First-principles data

Formula & Space group & System & Method & Remark & Result \\
\hline
single Ir adatom at an Ta-substituted B-type step of Ir(111), with every second edge atom replaced by Ta & - & - & r²SCAN+rVV10 & the added element's arrangement is assumed & distance to the nearest Ta atom (at the step's foot) 2.52 Å; Bader charge (at the step's foot) -0.39 e; magnitude of its Hirshfeld spin moment (at the step's foot) 0.06 μB \\
isolated GaN(0001) slab of 3 cation planes built from the P6_3mc wurtzite phase & - & 2×2 cell, with 3 × (OH⁻ added on the positive face and H⁺ added on the negative face) per 35 Å² cell & r²SCAN+rVV10 & not checked against measurements & mean bond length in cation layer 1 (counted from the polarization's positive face) 1.941 Å; mean bond length in cation layer 2 (counted from the polarization's positive face) 1.951 Å; mean bond length in cation layer 3 (counted from the polarization's positive face) 1.938 Å \\
Ru(C2H5)(CO)2 adsorbed on Ru(0001) & - & - & optB88-vdW//rev-vdW-DF2 & the same calculation in rev-vdW-DF2 missed its lab check & formation energy (against Ru(s), CH4(g), H2O(g) and H2(g)) 3.37 eV \\
Al(CH3CH(CH2)CH3)2 adsorbed on Al/Ni-terminated NiAl(110) & - & - & rev-vdW-DF2 & this method missed its lab check & formation energy (against Al(s), CH4(g) and H2(g)) 3.69 eV \\
neutral Si–N hydrolysis of Si(NH2)F2-NHSiH3 (Si3N4 cluster model) in water & - & 3 further explicit waters, in pure water, associative path & LC-ωPBE-D3(BJ)/SMD//B3LYP-D4 & this method missed its lab check & Gibbs energy of the fourth transition state relative to the separated reactants (Si-O forms, 25 °C) 10.3 kJ/mol; Gibbs energy of the fourth intermediate relative to the separated reactants (adduct, 25 °C) -0.9 kJ/mol; Gibbs energy of the fifth transition state relative to the separated reactants (2 H transfers, 25 °C) 16.5 kJ/mol; Gibbs energy of the fifth intermediate relative to the separated reactants (adduct, 25 °C) -48.3 kJ/mol; Gibbs energy of the sixth transition state relative to the separated reactants (Si-N breaks, 25 °C) -23.1 kJ/mol; Gibbs energy of the product complex relative to the separated reactants (25 °C) -57.2 kJ/mol \\
alpha-quartz silica & - & complex formed by N replacing O and an interstitial F atom (N(O)–F(i)), charge -1, spin 1/2, about C1 symmetry, nucleus: F with 1 Si at 1.72 Å, part of the defect, 2.22 Å from the atom with the most spin & PBEsol on HSE06 geometries & - & net spin on the atom (in its Voronoi cell) 0.111 electrons \\
In-Ga-Zn oxide (amorphous, 1:2:1 metal atomic ratio) & - & O atom (neighbours Ga at 1.91 Å (which has 5 O), Ga at 1.94 Å (4 O), Zn at 2.04 Å (4 O), In at 2.14 Å (6 O)), defect-free, quenched sample 4 & r2SCAN & not checked against measurements; a learned potential made the glass & initial-state O 1s binding-energy shift (relative to its element's mean in the defect-free film) 0.71 eV \\
aqueous [Ni(C2H3N3)2(H2O)4]²⁺ ion & - & octahedral, triplet, ligand bound by 2 ring N, protonated at ring N ×2; ligand, in any protonation state: 1,2,4-triazole & ωB97M-V/SMD//B3LYP-D4 with no outer waters & - & intrinsic atomic orbital charge on Ni 1.37 e; mean intrinsic atomic orbital charge per 1,2,4-triazole ligand 0.16 e; mean intrinsic atomic orbital charge per water ligand 0.08 e; intrinsic atomic orbital charge on the most positive H 0.434 e; spin population on Ni 1.76 \\
face-centred cubic Cu(001) / O / face-centred cubic Cu(001) stack with O at 3.5 × 10¹⁴ cm⁻² & - & listed from the bottom up, close-packed rows parallel & r2SCAN & this method missed its lab check; an idealized interface & work of separation (at the weakest cut) 2.52 J/m² \\
non-polar orthorhombic (Pbcn) HfO2 with In on 6.25% of the cation sites and Ta on 6.25% of the cation sites & - & stress-free, one quasi-random Hf28In2Ta2O64 cell & LDA & not checked against measurements & energy relative to the polar Pca21 phase 104.0 meV per formula unit \\
gas-phase reaction CoCl2(NHMe2) → CoCl2 + HNMe2 & - & - & CCSD(T)//PBE0-D3(BJ) & - & bond dissociation enthalpy at 298 K 135.4 kJ/mol \\
5-layer stack of WSe2 in AbA BcB CaC BcB CbC stacking & - & sites lettered from the bottom, anions in capitals & LDA & not checked against measurements & spacing between the facing atomic planes of layers 1 and 2 (from the bottom) 3.080 Å; spacing between the facing atomic planes of layers 2 and 3 (from the bottom) 3.087 Å; spacing between the facing atomic planes of layers 3 and 4 (from the bottom) 3.089 Å; spacing between the facing atomic planes of layers 4 and 5 (from the bottom) 3.065 Å \\
gas-phase dissociative electron attachment e⁻ + ZnCl(acac) → ZnCl⁻ + acac & - & acac: acetylacetonato & PBE0-D3(BJ)//ωB97X-D3(BJ) & not checked against measurements & thermochemical threshold energy at 0 K 1.97 eV \\
cubic Rh (rhodium) & Fm-3m & unsupported (111) film with a thickness of 0.44 nm, made, 2 atomic layers, 300 K, current along [10-1] & PBEsol + non-self-consistent spin-orbit coupling on rescaled r²SCAN geometries & not checked against measurements; the relaxation wasn't fully converged & ballistic conductance per width 11.8 G₀/nm; ballistic conductance per cross-sectional area 2.09 ×10¹⁵ S/m²; ratio to the bulk's ballistic conductance per area 0.916; ratio to the bulk's conductivity (at the same constant relaxation time) 0.671 \\
indium zinc oxide (amorphous, 1 In per 3 Zn) & - & In atom (bonded to 6 O; 3.83 Å from the defect) at an O vacancy holding two H (charge +2; as one H on metal and a hydroxyl; the missing O was bonded to 2 In and 2 Zn; nearest metals Zn at 1.8 Å, Zn at 2.3 Å, In at 2.5 Å, In at 2.6 Å and Zn at 2.8 Å) & r2SCAN & not checked against measurements; a learned potential made the glass; without the cell's charged background, about 0.2 eV higher per unit of positive charge; with the core hole its sign may differ & initial-state In 1s binding-energy shift (relative to its element's mean in the defect-free film) -0.28 eV; initial-state In 1s binding-energy shift (relative to the same atom without the defect) -0.03 eV \\
NO adlayer on the Al-terminated θ-CuAl2(001) surface & - & 1.46 nm² cell & rev-vdW-DF2 & not checked against measurements; at best metastable in rev-vdW-DF2 & mean adsorption energy per adsorbate (negative if bound) (0.7 per nm²) -3.35 eV \\
a-InGaZnO4 (low density, 4.75 g/cc) & - & Ga atom (neighbours O at 1.83, 1.89 and 1.96 Å; H at 1.57 Å; nearest metal Ga at 3.00 Å; 1.57 Å from the defect) at an O vacancy holding two H (charge +2; as one H on metal and a hydroxyl; the missing O was bonded to 1 Ga and 2 Zn; nearest metals Ga at 1.8 Å, Zn at 2.5 Å, Zn at 2.8 Å, In at 3.1 Å and Ga at 3.7 Å) & r2SCAN & not checked against measurements; a learned potential made the glass; without the cell's charged background, about 0.2 eV higher per unit of positive charge; with the core hole its sign may differ & initial-state Ga 1s binding-energy shift (relative to its element's mean in the defect-free film) 1.26 eV; initial-state Ga 1s binding-energy shift (relative to the same atom without the defect) 0.87 eV \\
aqueous conversion of [Ta(H3SiO4)(OH)4(H2O)] (distorted octahedral, singlet, ligand bound by 1 O, protonated at O ×3) to [Ta(H3SiO4)(OH)4] (trigonal bipyramidal, singlet, ligand bound by 1 O, protonated at O ×3) & - & balanced by liquid water; ligand, in any protonation state: silicate & r²SCAN-D4/SMD//B3LYP-D4 with no outer waters & not checked against measurements & standard Gibbs energy change at 25 °C 21.4 kJ/mol \\
orthorhombic NiSi (nickel monosilicide) & Pnma & neutral Ni vacancy (V(Ni)) & r2SCAN & not checked against measurements & formation energy (against bulk Ni) 2.06 eV \\
elementary step Si2Cl6* → SiCl2SiCl3* + Cl* on the Ni-terminated (100) surface of δ-Ni2Si (axes b < a < c) & - & - & harmonic transition-state theory on RPBE//rev-vdW-DF2 & a pose with a barely broken bond is lower; the saddle is mainly another motion than the bond's breaking & log10 of the backward rate constant in s⁻¹ (300 °C, per site at unit coverages) -2.2 \\
clean TiSi2(001) with the C54 structure & - & reaction MoCp2H2 → MoH2(C5H5)* + C5H5* (MoCp2H2 = bis(cyclopentadienyl)dihydridomolybdenum), 1.57 nm² cell & RPBE//r²SCAN+rVV10 & not checked against measurements; other bonds change too; the slab has a lower form & reaction energy (from the separated reactants to the adsorbed products) -1.80 eV \\
rutile-structured TiO2 with Ti-site Si substitution (1 in 8 f.u.) & - & (101) film clamped to the lattice of IrO2, space group P-1, the ideal rutile cell's axes, single domain at 0 K and fixed strain & PBEsol & the same calculation in r2SCAN+rVV10 missed its lab check; undoped rutile TiO2 comes out much too soft & mean static permittivity 113; static permittivity normal to the film 141; static permittivity along a 99.1; static permittivity along b 83.6; static permittivity along c 156 \\
NH2/OH/NH-terminated amorphous Si2N2O (1.7, 3.4 and 3.4 groups/nm², respectively) & - & reaction SiCl4 → SiCl3* + Cl*, 1.18 nm² cell, gas at 10 Pa & transition-state theory on ωB97M-V//r²SCAN+rVV10 & r2SCAN+rVV10 missed its lab check on sticking probabilities; its edge-sharing tetrahedra may be unusually reactive; one patch of a glass that a learned potential made; the product can fall back, so it assumes a further step that takes 1 s; the slab has a lower form; with estimated vibrations & log10 of the net rate per site in s⁻¹, ignoring competing reactions (150 °C) -3.9; log10 of the net rate per site in s⁻¹, ignoring competing reactions (250 °C) -3.3; log10 of the net rate per site in s⁻¹, ignoring competing reactions (350 °C) -3.2; log10 of the net rate per site in s⁻¹, ignoring competing reactions (450 °C) -4.4 \\
H-terminated 4H-SiC(0001) (one H per surface Si atom) & - & etch step (*C)3SiH + CH3(g) → (*C)3Si• + CH4(g) (CH3• taking H), 0.98 nm² cell & transition-state theory on r²SCAN+rVV10 & this method missed its lab check on barriers; on the hexagonally stacked one of this polytype's two terraces; semilocal DFT tends to lower or remove radicals' barriers & log10 of the rate of crossing the barrier in s⁻¹ (from the gas at 1 Torr, per free site, 25 °C) 3.0; log10 of the rate of crossing the barrier in s⁻¹ (from the gas at 1 Torr, per free site, 250 °C) 3.6; log10 of the rate of crossing the barrier in s⁻¹ (from the gas at 1 Torr, per free site, 600 °C) 4.1 \\
hexagonal Lu-In compound Lu5In3 & P6_3/mcm & r2SCAN structure & LAK & a lower, magnetic state may exist & product ρλ of resistivity and mean free path (constant mean free path, along a) 26.5 ×10⁻¹⁶ Ω m²; product ρλ of resistivity and mean free path (constant mean free path, along c) 21.3 ×10⁻¹⁶ Ω m²; product ρλ of resistivity and mean free path (constant mean free path, from the conductivity's mean over directions) 24.5 ×10⁻¹⁶ Ω m² \\
pseudomorphic Ti film on Al(100) & - & - & rev-vdW-DF2 & the same calculation in r2SCAN+rVV10 missed its lab check on wetting & energy per atom to add monolayer 1 from the unstrained bulk metal (negative if it wets) 0.24 eV; energy per atom to add monolayer 2 from the unstrained bulk metal -0.20 eV; energy per atom to add monolayer 3 from the unstrained bulk metal 0.03 eV; change in surface energy from the first monolayer, against the bulk metal 0.47 J/m²; binding energy per atom of the first monolayer against free atoms (positive if bound) 5.14 eV; energy per atom to bury the first monolayer under the substrate's top layer -0.93 eV \\
Al-substituted polar orthorhombic Hf0.5Zr0.5O2 with Al on 6.25% of cation sites and 1.56% of the O sites vacant to compensate it & - & clamped to the polar phase's (111) plane at -2% biaxial strain, in its own lowest orientation, one quasi-random Hf15Zr15Al2O63 cell & r²SCAN+rVV10 & the best-oriented polar phase is strongly distorted & volume per cation site 33.00 Å³; mean in-plane stress (positive if tensile) -3.9 GPa \\
monoclinic hafnium oxide & P2_1/c & Na replacing Hf (Na(Hf)), with the pure elements as reservoirs & rev-vdW-DF2 with HSE06 band edges & not checked against measurements & formation energy with Fermi level in mid gap 7.15 eV; most stable charge with Fermi level in mid gap -3 e \\
gallium zinc oxide (amorphous, 5 Ga per 1 Zn) & - & O atom (bonded to 2 Ga and 1 Zn; 3.24 Å from the defect) at an O vacancy holding one H (charge -1; as H on metal; the missing O was bonded to 3 Ga; nearest metals Ga at 1.3 Å, Ga at 2.0 Å, Ga at 2.4 Å, Ga at 3.0 Å and Ga at 3.5 Å) & HSE06 on r²SCAN geometries & such values missed their lab check; a learned potential made the glass; metals trap two of the electrons, and in HSE06 such forms are almost never as stable as charge +1 & quadrupole coupling C_Q of ¹⁷O 5.86 MHz \\
TiO2 (anatase) & - & (001) film strained 50% of the way to the lattice of CaRuO3, space group I41/amd & r²SCAN+rVV10 & not checked against measurements & strain energy relative to the stress-free cell 2.0 meV per formula unit; mean in-plane stress (positive if tensile) 1.7 GPa; imposed biaxial strain (positive if tensile) 0.55 % \\
(0001) slab of Al0.67Sc0.33N in the wurtzite structure between the SrO faces of shorted SrMoO3(001) electrodes & - & 8 cation planes thick, ordered alloy with zigzag chains of the rarer cation, cubic perovskite SrMoO3 strained to fit the film, abrupt single-domain model & spin-polarized r²SCAN+rVV10 on geometries relaxed without spin & the same calculation in r2SCAN+rVV10 missed its lab check; an electrode reconstructed; sensitive to spin; carriers spilled into the film in r2SCAN+rVV10, so barriers and fields reflect a pinned band edge, not the interface; includes any change in the interface's bonding & change in the electron barrier on polarization switching (pointing away from the electrode minus toward it) 2.87 eV \\
single Mo atom adsorbed on Re(0001) & - & - & transition-state theory on PBEsol with r²SCAN+rVV10's prefactor & the same calculation in r2SCAN+rVV10 missed its lab check on barriers & rate per path of hopping in the easiest direction (25 °C) 6.6e+06 s⁻¹; rate per path of hopping in the easiest direction (100 °C) 8.8e+07 s⁻¹; rate per path of hopping in the easiest direction (250 °C) 1.7e+09 s⁻¹; rate per path of hopping in the easiest direction (400 °C) 8.5e+09 s⁻¹ \\